Simulation summary

A neutral Ga vacancy (V_Ga) (site 3 of 4) in Ga₄Al₃As₇ in Cm (42-atom cell) was studied in PBEsol, where its mean outward NN displacement Δr around the defect equals -0.261 Å and its largest displacement of a host atom equals 0.305 Å.
Within PBE, a neutral Ni antisite on the Co site (Ni_Co) in CoNiSi in F4̄3m (24-atom cell) is found to have a mean outward NN displacement Δr around the defect of 0.039 Å and a largest displacement of a host atom of 0.039 Å.
Within r²SCAN, a neutral In-on-Ga antisite (site 1 of 2) in In2Ga3Sb5 in C2 (30-atom cell) is found to have a mean outward NN displacement Δr around the defect of 0.135 Å and a largest displacement of a host atom of 0.142 Å.
A neutral Li antisite on the Ta site (Li_Ta) in Li₂TaNbO₆ in R3 (40-atom cell) was studied in PBEsol, where its mean outward NN displacement Δr around the defect equals 0.125 Å and its largest displacement of a host atom equals 0.229 Å.
A neutral C vacancy (V_C) (next to 3 Ti and 3 W) in WTi₃C₄ in R3̄m (32-atom cell) was studied in r²SCAN, where its mean outward NN displacement Δr around the defect equals 0.065 Å and its largest displacement of a host atom equals 0.075 Å.
Within LDA, a neutral Al vacancy (V_Al) (site 2 of 2) in InAl₂GaS₆ in R3 (30-atom cell) is found to have a mean outward NN displacement Δr around the defect of 0.035 Å and a largest displacement of a host atom of 0.292 Å.
Within PBE, a neutral N vacancy (V_N) in Ti₂CN in P4/mmm (32-atom cell) is found to have a mean outward NN displacement Δr around the defect of 0.104 Å and a largest displacement of a host atom of 0.111 Å.
A neutral As antisite on the Sb site (As_Sb) (site 2 of 2) in In₄AsSb₂P in Pm (32-atom cell) was studied in PBE, where its mean outward NN displacement Δr around the defect equals -0.128 Å and its largest displacement of a host atom equals 0.147 Å.
A neutral Ti antisite on the Zr site (Ti_Zr) in ZrTiSi₄ in F222 (36-atom cell) was studied in PBEsol, where its mean outward NN displacement Δr around the defect equals -0.058 Å and its largest displacement of a host atom equals 0.071 Å.
Within r²SCAN, a neutral As antisite on the B site (As_B) in In₂BP₂As in I4̄m2 (30-atom cell) is found to have a mean outward NN displacement Δr around the defect of 0.463 Å and a largest displacement of a host atom of 0.475 Å.
A neutral Si vacancy (site 3 of 8) in GeSi15 in Amm2 (32-atom cell) was studied in r²SCAN, where its mean outward NN displacement Δr around the defect equals -0.076 Å and its largest displacement of a host atom equals 0.207 Å.
Within LDA, a neutral Sn vacancy (V_Sn) (next to 6 S) in Sn₄S₇Se in R3m (24-atom cell) is found to have a mean outward NN displacement Δr around the defect of -0.022 Å and a largest displacement of a host atom of 0.111 Å.
A neutral P antisite on the As site (P_As) (site 6 of 6) in GaAl₆PAs₆ in P1 (28-atom cell) was studied in PBEsol, where its mean outward NN displacement Δr around the defect equals -0.065 Å and its largest displacement of a host atom equals 0.073 Å.
Within r²SCAN, a neutral Ge vacancy (V_Ge) in SnSi₃Ge₄ in P4̄3m (32-atom cell) is found to have a mean outward NN displacement Δr around the defect of -0.430 Å and a largest displacement of a host atom of 1.549 Å.
A neutral Al antisite on the Pd site (Al_Pd) in δ-Pd₂Al₃ (30-atom cell) was studied in PBEsol, where its mean outward NN displacement Δr around the defect equals 0.051 Å and its largest displacement of a host atom equals 0.180 Å.
A neutral Pt antisite on the Bi site (Pt_Bi) in PdPtSbBi in P3m1 (36-atom cell) was studied in PBE, where its mean outward NN displacement Δr around the defect equals -0.117 Å and its largest displacement of a host atom equals 0.191 Å.